the gas-phase dissociative electron attachment e⁻ + WOCl4(NHMe2) → WOCl3(NHMe2)⁻ + Cl was studied in r²SCAN-D4//ωB97X-D3(BJ) (remark: not checked against measurements; a ground state's spin is unsure), where its thermochemical threshold at 0 K equals 1.32 eV.
Within CCSD(T)//ωB97X-D3(BJ), electron-impact ion-pair formation from gas-phase SiHClBr giving SiHCl⁺ and Br⁻ (remark: not checked against measurements) is found to have a thermochemical threshold at 0 K of 8.49 eV.
Within B2GP-PLYP-D3(BJ)//ωB97X-D3(BJ), the gas-phase ion-pair formation e⁻ + Si(CH2Ph)(OMe)3 → Si(OMe)3⁺ + CH2Ph⁻ + e⁻ (remark: not checked against measurements) is found to have a thermochemical threshold at 0 K of 8.74 eV.
the gas-phase ion-pair formation e⁻ + ZnEt(NEtMe) → ZnEt⁻ + NEtMe⁺ (rearranged) + e⁻ was studied in r²SCAN-D4//ωB97X-D3(BJ) (remark: not checked against measurements), where its thermochemical threshold at 0 K equals 7.43 eV.
Within PBE0-D3(BJ)//ωB97X-D3(BJ), the gas-phase ion-pair formation e⁻ + SiMe2(NEtMe) → SiMe(NEtMe)⁺ + CH3⁻ + e⁻ (remark: not checked against measurements) is found to have a thermochemical threshold at 0 K of 9.51 eV.
the electron-attachment-induced cleavage of vapor-phase IrO₂(OH)₂ into neutral IrO(OH)₂ and the atomic oxygen anion was studied in B2GP-PLYP-D3(BJ)//ωB97X-D3(BJ) (remark: not checked against measurements), where its thermochemical threshold at 0 K equals 1.89 eV.
the gas-phase electron-impact dissociative ionization e + VCl₃(SH) → VCl₂(SH)⁺ + Cl + 2e was studied in PBE0-D3(BJ)//ωB97X-D3(BJ) (remark: not checked against measurements; the double hybrid and the other functionals disagree), where its thermochemical threshold at 0 K equals 12.11 eV.
the gas-phase dissociative electron attachment e⁻ + Rh(CO) → Rh⁻ + CO was studied in CCSD(T)//ωB97X-D3(BJ) (remark: not checked against measurements; an atom's spin-orbit lowering may be too small), where its thermochemical threshold at 0 K equals 1.00 eV.
Within r²SCAN-D4//ωB97X-D3(BJ), dissociative electron attachment to gas-phase SiH₃(NC₄H₈) yielding SiH₂(NC₄H₈)⁻ + H (ligand: pyrrolidino) (remark: not checked against measurements) is found to have a thermochemical threshold at 0 K of 2.57 eV.
the gas-phase dissociative ionization e⁻ + InH(NH2) → InH⁺ + NH2 + 2 e⁻ was studied in B2GP-PLYP-D3(BJ)//ωB97X-D3(BJ) (remark: not checked against measurements), where its thermochemical threshold at 0 K equals 9.56 eV.
electron-impact ion-pair formation from gas-phase CF₂ClI giving CF₂Cl⁺ and I⁻ was studied in ωB97M-V//ωB97X-D3(BJ) (remark: not checked against measurements), where its thermochemical threshold at 0 K equals 7.50 eV.
the gas-phase dissociative ionization e⁻ + GeCl(OEt) → Ge(OEt) + Cl⁺ + 2 e⁻ was studied in CCSD(T)//ωB97X-D3(BJ) (remark: not checked against measurements), where its thermochemical threshold at 0 K equals 17.18 eV.
Within B2GP-PLYP-D3(BJ)//ωB97X-D3(BJ), the gas-phase dissociative electron attachment e⁻ + dmp → CH2NMe2⁻ + C2H4 (parent molecule: 3-dimethylaminopropyl radical) (remark: not checked against measurements) is found to have a thermochemical threshold at 0 K of 0.94 eV.
the dissociative (e,2e) ionization of gas-phase Mo(CO)₄(NH₃) to CO⁺ and neutral Mo(CO)₃(NH₃) was studied in r²SCAN-D4//ωB97X-D3(BJ) (remark: not checked against measurements), where its thermochemical threshold at 0 K equals 15.57 eV.
Within r²SCAN-D4//ωB97X-D3(BJ), the gas-phase dissociative ionization e⁻ + Si(OH)(OtBu)3 → Si(OH)(OtBu)2⁺ + OtBu + 2 e⁻ (remark: not checked against measurements) is found to have a thermochemical threshold at 0 K of 10.90 eV.
the gas-phase dissociative ionization e⁻ + MoO(OMe) → Mo(OMe) + O⁺ + 2 e⁻ was studied in PBE0-D3(BJ)//ωB97X-D3(BJ) (remark: not checked against measurements), where its thermochemical threshold at 0 K equals 20.33 eV.